Computed values

interfacial Be occupying the Ga site at the Pd(001)/GaN(0001) contact, 1.42×10¹⁴ per cm² by r2SCAN meta-GGA (remark: a lone dopant may differ; an idealized interface; this method failed its lab check on Si and Ge) => energy for Ga-site substitution in the GaN interior with respect to the main interfacial site 0.84 eV, relative energy for Ga-site substitution in the 5th GaN atomic layer (main interface site taken as zero) 0.41 eV, relative energy (substituting for Ga in atomic layer 3 of GaN, vs. main interface site) 0.22 eV, impurity energy on the Ga sublattice in the first atomic plane of GaN, referenced to the principal interfacial site 0.00 eV
In substituting for Si at the CoSi(001)/Si(001) interface, 1.35×10¹⁴ per cm² by HSE06 hybrid DFT (remark: the contact is strongly strained; an idealized interface; the same calculation in r2SCAN failed its lab check) => substitutional impurity energy in the bulk of the silicon, referenced to the principal interfacial site 1.80 eV, E_rel (substitutional, Si atomic layer 3, main interface site = 0) 1.13 eV, energy for Si-site substitution in the second atomic layer of Si with respect to the main interfacial site 0.00 eV, energy for Si-site substitution in the CoSi interior with respect to the main interfacial site 3.13 eV
Al_Ge or Al_Si at the SiO2/Si0.75Ge0.25(001) interface, 1.66×10¹⁴ per cm² by HSE06 hybrid DFT (remark: energies inside the insulator are largely the cost of charging the slab; an idealized interface; this method failed its lab check) => energy for Si-site substitution in the Si0.75Ge0.25 interior with respect to the main interfacial site 0.90 eV, impurity energy on the Si sublattice in the first atomic plane of Si0.75Ge0.25, referenced to the principal interfacial site 0.00 eV
interstitial Br atom at the Si0.5Ge0.5-on-Si(110) interface, 1.19×10¹⁴ per cm² by HSE06 hybrid DFT (remark: another sort of site lies lower; the alloy is an ordered stand-in) => relative energy of an interstitial in bulk silicon (main interface site as zero) 0.19 eV, impurity energy on the Ge sublattice in the first atomic plane of Si0.5Ge0.5, referenced to the principal interfacial site -0.06 eV, relative energy of the interface interstitial (main interface site as zero) 0.00 eV, energy change on moving from the main interface site to an interstitial site in the interior of Si0.5Ge0.5 -0.02 eV
P substituting for Si at the NiSi2(001)/Si(001) interface, 1.69×10¹⁴ per cm² by r2SCAN meta-GGA (remark: an idealized interface; this method failed its lab check) => substitutional impurity energy in the bulk of the silicon, referenced to the principal interfacial site 0.30 eV, substitutional impurity energy in the seventh atomic plane of silicon, referenced to the principal interface site 0.25 eV, E_rel (substitutional, Si atomic layer 3, main interface site = 0) 0.00 eV, energy for Si-site substitution in the second atomic layer of Si with respect to the main interfacial site 0.12 eV, energy of the substitutional solute in the first atomic layer on the Si side, relative to the primary interface site 0.12 eV, energy difference ΔE (Si site in the 2nd NiSi2 atomic plane minus main interfacial site) 0.25 eV
gallium substituted for germanium or silicon at the interface of Ge grown on Si(001), 1.69×10¹⁴ per cm² by r2SCAN meta-GGA => energy for Ge-site substitution in the second atomic layer of Ge with respect to the main interfacial site 0.00 eV, substitutional impurity energy in the bulk of the germanium, referenced to the principal interfacial site -0.11 eV
interstitial F at the Ti(0001)/4H-SiC(0001) interface, 3.05×10¹⁴ per cm² by HSE06 hybrid DFT (remark: the contact is strongly strained; a lone dopant may differ; an idealized interface; the same calculation in r2SCAN failed its lab check on Si and Ge) => energy difference between an interstitial deep in the 4H-SiC layer and the main interface site, E_interstitial − E_interface 6.15 eV, relative energy of the interface interstitial (main interface site as zero) 0.00 eV, relative energy of an interstitial in bulk titanium (main interface site as zero) 0.19 eV
Se in place of As at the interface of AlAs on GaAs(001), 1.56×10¹⁴ per cm² by HSE06 hybrid DFT => energy for As-site substitution in the GaAs interior with respect to the main interfacial site 0.10 eV, impurity energy on the As sublattice in the first atomic plane of GaAs, referenced to the principal interfacial site 0.04 eV, energy difference ΔE (As site in the 2nd AlAs atomic plane minus main interfacial site) 0.00 eV, energy for As-site substitution in the AlAs interior with respect to the main interfacial site -0.05 eV
(11-20)-oriented Sc3Si5 contact on (001)-oriented silicon, with nitrogen substituted for silicon at the interface, 1.12×10¹⁴ per cm² by r2SCAN meta-GGA (remark: another sort of site lies lower; an idealized interface; this method failed its lab check) => substitutional impurity energy in the bulk of the silicon, referenced to the principal interfacial site 1.82 eV, relative energy of an interstitial in bulk silicon (main interface site as zero) 1.67 eV, substitutional impurity energy in the seventh atomic plane of silicon, referenced to the principal interface site 1.90 eV, E_rel (substitutional, Si atomic layer 3, main interface site = 0) 0.94 eV, energy for Si-site substitution in the second atomic layer of Si with respect to the main interfacial site 0.89 eV, energy of the substitutional solute in the first atomic layer on the Si side, relative to the primary interface site 0.68 eV
B in place of Ge or Si at the interface of CoSi2(001) on Si0.5Ge0.5(001), 1.62×10¹⁴ per cm² by r2SCAN meta-GGA (remark: another sort of site lies lower; the contact is strongly strained; an idealized interface; this method failed its lab check) => energy for Ge-site substitution in the Si0.5Ge0.5 interior with respect to the main interfacial site 0.92 eV, energy for Si-site substitution in the Si0.5Ge0.5 interior with respect to the main interfacial site 0.89 eV, E(Ge site, 7th Si0.5Ge0.5 atomic layer) − E(main interface site) 0.86 eV, relative energy (substituting for Si in atomic layer 3 of Si0.5Ge0.5, vs. main interface site) 0.67 eV, impurity energy on the Si sublattice in the first atomic plane of Si0.5Ge0.5, referenced to the principal interfacial site 0.19 eV, impurity energy on the Ge sublattice in the first atomic plane of Si0.5Ge0.5, referenced to the principal interfacial site 0.13 eV
B in place of Si at the interface of Er3Si5(0001) on Si(111), 1.3×10¹⁴ per cm² by HSE06 hybrid DFT (remark: another sort of site lies lower; an idealized interface; the same calculation in r2SCAN failed its lab check) => substitutional impurity energy in the bulk of the silicon, referenced to the principal interfacial site 0.64 eV, E_rel (substitutional, Si atomic layer 3, main interface site = 0) 0.00 eV, energy difference ΔE (Si site in the 2nd Er3Si5 atomic plane minus main interfacial site) 0.19 eV, relative energy of the interface interstitial (main interface site as zero) -0.09 eV, energy for Si-site substitution in the Er3Si5 interior with respect to the main interfacial site 0.02 eV
O_As at the AlAs/GaAs(001) interface, 1.56×10¹⁴ per cm² by HSE06 hybrid DFT (remark: a nearly equal site gives another shift) => energy for As-site substitution in the GaAs interior with respect to the main interfacial site 1.02 eV, energy difference ΔE (As site in the 2nd AlAs atomic plane minus main interfacial site) 0.00 eV, energy for As-site substitution in the AlAs interior with respect to the main interfacial site 0.03 eV
Sb in place of Si at the interface of Sc3Si5(11-20) on Si(001), 1.12×10¹⁴ per cm² by HSE06 hybrid DFT (remark: an idealized interface; the same calculation in r2SCAN failed its lab check) => substitutional impurity energy in the bulk of the silicon, referenced to the principal interfacial site 1.56 eV, E_rel (substitutional, Si atomic layer 3, main interface site = 0) 1.15 eV, energy of the substitutional solute in the first atomic layer on the Si side, relative to the primary interface site 0.00 eV, energy for Si-site substitution in the Sc3Si5 interior with respect to the main interfacial site 0.46 eV
N in place of Si at the interface of Al(001) on Si(001), 1.69×10¹⁴ per cm² by HSE06 hybrid DFT (remark: another sort of site lies lower; the contact is strongly strained; a lone dopant may differ; an idealized interface; the same calculation in r2SCAN failed its lab check) => substitutional impurity energy in the bulk of the silicon, referenced to the principal interfacial site 2.56 eV, E_rel (substitutional, Si atomic layer 3, main interface site = 0) 1.65 eV, energy of the substitutional solute in the first atomic layer on the Si side, relative to the primary interface site 0.00 eV, relative energy of the interface interstitial (main interface site as zero) -0.14 eV
(10-11)-oriented Ti5Si3 contact on (001)-oriented silicon, with tellurium substituted for silicon at the interface, 1.69×10¹⁴ per cm² by r2SCAN meta-GGA (remark: the contact is strongly strained; a lone dopant may differ; an idealized interface; this method failed its lab check) => energy for Si-site substitution in the Ti5Si3 interior with respect to the main interfacial site 0.38 eV
Ga_(Ge,Si) at the NiSi0.5Ge0.5(010)/Si0.5Ge0.5(001) interface, 1.62×10¹⁴ per cm² by r2SCAN meta-GGA (remark: an idealized interface; this method failed its lab check) => energy difference ΔE (Ge site in the 2nd NiSi0.5Ge0.5 atomic plane minus main interfacial site) 0.22 eV, relative energy (substituting for Ge in atomic layer 3 of NiSi0.5Ge0.5, vs. main interface site) 0.00 eV, energy for Ge-site substitution in the NiSi0.5Ge0.5 interior with respect to the main interfacial site 0.02 eV
(110)-oriented MoSi2 contact on (001)-oriented silicon, with nitrogen substituted for silicon at the interface, 1.12×10¹⁴ per cm² by r2SCAN meta-GGA (remark: another sort of site lies lower; an idealized interface; this method failed its lab check) => relative energy of an interstitial in bulk silicon (main interface site as zero) 1.79 eV, substitutional impurity energy in the bulk of the silicon, referenced to the principal interfacial site 1.87 eV, substitutional impurity energy in the seventh atomic plane of silicon, referenced to the principal interface site 1.78 eV, E_rel (substitutional, Si atomic layer 3, main interface site = 0) 0.40 eV, energy for Si-site substitution in the second atomic layer of Si with respect to the main interfacial site 0.28 eV, relative energy of the interface interstitial (main interface site as zero) -0.43 eV
F as an interstitial at the interface of PtSi(110) on Si0.5Ge0.5(111), 1.25×10¹⁴ per cm² by HSE06 hybrid DFT (remark: another sort of site lies lower; a lone dopant may differ; an idealized interface; the same calculation in r2SCAN failed its lab check) => energy change on moving from the main interface site to an interstitial site in the interior of Si0.5Ge0.5 1.27 eV, relative energy of the interface interstitial (main interface site as zero) 0.00 eV, energy change on moving from the main interface site to an interstitial site in the interior of PtSi 2.79 eV
substitutional B on the Si site at the C54-TiSi2(010)/Si(001) interface, 1.35×10¹⁴ per cm² by r2SCAN meta-GGA (remark: another sort of site lies lower; the contact is strongly strained; an idealized interface; this method failed its lab check) => relative energy of a dopant substituting for Si in the 2nd atomic layer of C54 TiSi2 (main interface site = 0) 0.34 eV, ΔE(X_Si, bulk C54-TiSi2), referenced to the main interface site 1.92 eV, interstitial site energy in the bulk-like region of C54-TiSi2 with respect to the main interface site 0.69 eV
Al in place of Si at the interface of NiSi2(110) on Si(110), 1.59×10¹⁴ per cm² by r2SCAN meta-GGA (remark: an idealized interface; this method failed its lab check) => energy for Si-site substitution in the NiSi2 interior with respect to the main interfacial site -0.05 eV
substitutional Ga on the Si site at the C54-TiSi2(010)/Si(001) interface, 1.35×10¹⁴ per cm² by HSE06 hybrid DFT (remark: the contact is strongly strained; an idealized interface; the same calculation in r2SCAN failed its lab check) => substitutional impurity energy in the bulk of the silicon, referenced to the principal interfacial site 1.43 eV, E_rel (substitutional, Si atomic layer 3, main interface site = 0) 0.44 eV, energy for Si-site substitution in the second atomic layer of Si with respect to the main interfacial site 0.13 eV, energy of the substitutional solute in the first atomic layer on the Si side, relative to the primary interface site 0.00 eV, ΔE(X_Si, bulk C54-TiSi2), referenced to the main interface site 0.87 eV
(101)-oriented TiSi contact on (001)-oriented silicon, with sulfur substituted for silicon at the interface, 1.69×10¹⁴ per cm² by HSE06 hybrid DFT (remark: a nearly equal site gives another shift; a lone dopant may differ; an idealized interface; the same calculation in r2SCAN failed its lab check) => substitutional impurity energy in the bulk of the silicon, referenced to the principal interfacial site 1.95 eV, E_rel (substitutional, Si atomic layer 3, main interface site = 0) 0.99 eV, impurity energy on the Si sublattice in the first atomic plane of TiSi, referenced to the principal interfacial site -0.02 eV, energy difference ΔE (Si site in the 2nd TiSi atomic plane minus main interfacial site) 0.00 eV, energy for Si-site substitution in the TiSi interior with respect to the main interfacial site 0.38 eV
Se replacing Si at the interface between Si(110) and SiO2, graded interface structure, 1.59×10¹⁴ per cm² by r2SCAN meta-GGA (remark: another sort of site lies lower; energies inside the oxide are probably several eV too high; a lone dopant may differ; an idealized interface; this method failed its lab check) => substitutional impurity energy in the bulk of the silicon, referenced to the principal interfacial site 1.12 eV, ΔE vs. main interface site (Si site, atomic layer 5 of Si) 1.16 eV, energy of the substitutional solute in the first atomic layer on the Si side, relative to the primary interface site 0.00 eV, energy for Si-site substitution in the second atomic layer of Si with respect to the main interfacial site 0.85 eV, interfacial substitutional (Si site) energy offset from the main interface site 0.26 eV, interfacial substitutional (O site) energy offset from the main interface site -1.76 eV
As in place of Ge or Si at the interface of Si0.5Ge0.5 on Si(001), 1.69×10¹⁴ per cm² by r2SCAN meta-GGA (remark: the alloy is an ordered stand-in) => substitutional impurity energy in the bulk of the silicon, referenced to the principal interfacial site -0.01 eV, relative energy ΔE (Si site, Si atomic layer 6, main interface site = 0) 0.00 eV, E_rel (substitutional, Si atomic layer 3, main interface site = 0) 0.00 eV, energy for Si-site substitution in the second atomic layer of Si with respect to the main interfacial site 0.03 eV, energy of the substitutional solute in the first atomic layer on the Si side, relative to the primary interface site 0.05 eV, impurity energy on the Ge sublattice in the first atomic plane of Si0.5Ge0.5, referenced to the principal interfacial site 0.05 eV
sulfur replacing silicon at the interface between type-A CoSi2(111) and Si(111), 1.95×10¹⁴ per cm² by r2SCAN meta-GGA (remark: a nearly equal site gives another shift; the contact is strongly strained; a lone dopant may differ; an idealized interface; this method failed its lab check) => substitutional impurity energy in the bulk of the silicon, referenced to the principal interfacial site 0.18 eV, relative energy ΔE (Si site, Si atomic layer 6, main interface site = 0) 0.16 eV, E_rel (substitutional, Si atomic layer 3, main interface site = 0) 0.12 eV, energy of the substitutional solute in the first atomic layer on the Si side, relative to the primary interface site 0.03 eV, impurity energy on the Si sublattice in the first atomic plane of CoSi2, referenced to the principal interfacial site 0.00 eV, energy difference ΔE (Co site in the 2nd CoSi2 atomic plane minus main interfacial site) -0.05 eV
substitutional P on the Si site at the C54-TiSi2(111)/Si(001) interface, 1.12×10¹⁴ per cm² by HSE06 hybrid DFT (remark: an idealized interface; the same calculation in r2SCAN failed its lab check) => substitutional impurity energy in the bulk of the silicon, referenced to the principal interfacial site 1.18 eV, E_rel (substitutional, Si atomic layer 3, main interface site = 0) 0.58 eV, relative energy of a dopant substituting for Si in the 2nd atomic layer of C54 TiSi2 (main interface site = 0) 0.00 eV, E_rel (X_Si, layer 3 of C54 TiSi2) vs. main interface site 0.13 eV, ΔE(X_Si, bulk C54-TiSi2), referenced to the main interface site 0.28 eV
Zr in place of Ni at the interface of NiSi(010) on Si(001), 1.69×10¹⁴ per cm² by r2SCAN meta-GGA (remark: another sort of site lies lower; a nearly equal site gives another shift; a lone dopant may differ; an idealized interface; this method failed its lab check) => relative energy of an interstitial in bulk silicon (main interface site as zero) 3.02 eV, energy difference ΔE (Ni site in the 2nd NiSi atomic plane minus main interfacial site) 0.02 eV, relative energy (substituting for Ni in atomic layer 3 of NiSi, vs. main interface site) 0.00 eV, relative energy (substituting for Si in atomic layer 3 of NiSi, vs. main interface site) -0.39 eV, energy for Ni-site substitution in the NiSi interior with respect to the main interfacial site 1.72 eV, energy for Si-site substitution in the NiSi interior with respect to the main interfacial site 0.64 eV
Ru in place of Ni at the interface of NiGe(001) on Ge(001), 1.03×10¹⁴ per cm² by r2SCAN meta-GGA (remark: the contact is strongly strained; an idealized interface; this method failed its lab check) => substitutional impurity energy in the bulk of the germanium, referenced to the principal interfacial site 1.93 eV, energy on the Ni site in the fourth atomic layer of NiGe relative to the main interface site 0.27 eV, relative energy for Ni-site substitution in the 5th NiGe atomic layer (main interface site taken as zero) 0.00 eV, energy for Ni-site substitution in the NiGe interior with respect to the main interfacial site 0.27 eV
antimony substituting for phosphorus at the Au(001)/InP(001) interface, 1.43×10¹⁴ per cm² by r2SCAN meta-GGA (remark: an idealized interface; this method failed its lab check on Si and Ge) => energy for P-site substitution in the InP interior with respect to the main interfacial site 0.18 eV, ΔE (replacing P in InP atomic layer 6, with respect to the main interface site) 0.18 eV, energy on the P site in the fourth atomic layer of InP relative to the main interface site 0.16 eV, energy difference ΔE (P site in the 2nd InP atomic plane minus main interfacial site) 0.00 eV
In in place of Si at the interface of TiSi(111) on Si(001), 1.12×10¹⁴ per cm² by r2SCAN meta-GGA (remark: a nearly equal site gives another shift; an idealized interface; this method failed its lab check) => substitutional impurity energy in the bulk of the silicon, referenced to the principal interfacial site 1.16 eV, substitutional impurity energy in the seventh atomic plane of silicon, referenced to the principal interface site 1.02 eV, E_rel (substitutional, Si atomic layer 3, main interface site = 0) 0.62 eV, energy for Si-site substitution in the second atomic layer of Si with respect to the main interfacial site 0.00 eV, energy of the substitutional solute in the first atomic layer on the Si side, relative to the primary interface site 0.00 eV, energy for Si-site substitution in the TiSi interior with respect to the main interfacial site 1.92 eV
chlorine interstitial at the Y3Si5(0001)/Si(111) interface, 1.3×10¹⁴ per cm² by HSE06 hybrid DFT (remark: another sort of site lies lower; a lone dopant may differ; an idealized interface; the same calculation in r2SCAN failed its lab check) => relative energy of an interstitial in bulk silicon (main interface site as zero) 3.08 eV, relative energy of the interface interstitial (main interface site as zero) 0.00 eV, energy change on moving from the main interface site to an interstitial site in the interior of Y3Si5 1.08 eV
Se_As or Se_P at the In0.5Al0.5As/InP(001) interface, 1.43×10¹⁴ per cm² by r2SCAN meta-GGA => energy for P-site substitution in the InP interior with respect to the main interfacial site 0.00 eV, ΔE (replacing P in InP atomic layer 6, with respect to the main interface site) 0.00 eV, energy on the P site in the fourth atomic layer of InP relative to the main interface site 0.00 eV, energy difference ΔE (P site in the 2nd InP atomic plane minus main interfacial site) 0.00 eV, impurity energy on the As sublattice in the first atomic plane of In0.5Al0.5As, referenced to the principal interfacial site 0.05 eV, energy for As-site substitution in the In0.5Al0.5As interior with respect to the main interfacial site 0.11 eV